Computed values

Pt10GaPb (space group Pmmm) / PET-MAD-S 1.6 (machine-learned potential) (remark: without LO-TO splitting) / highest zone-center phonon: 190 cm⁻¹
NbW3Se7Te (space group P3m1), -3% uniaxial strain along [1-100] / r²SCAN+D3(BJ) / lattice constant a: 3.287 Å / lattice constant c: 26.55 Å / density: 8.691 g/cm³ / mean distance to the nearest neighbour: 2.543 Å / shortest distance from Nb to its first shell of neighbours: 2.544 Å / longest distance from Nb to its first shell of neighbours: 2.797 Å
Ga3AlN2As2 (space group Pm), +2% (001) biaxial strain, out-of-plane dimension fixed / PET-OMat-S (machine-learned potential) / energy relative to the unstrained cell: 8.026 meV/atom / mean in-plane stress, positive in tension: 3.707 GPa
Y12AlSn3 (space group P4/mmm), +1.12% shear strain between [110] and [001] / MACE-MPA-0 (machine-learned potential) / energy relative to the unstrained cell: 0.426 meV/atom / shear stress: 0.426 GPa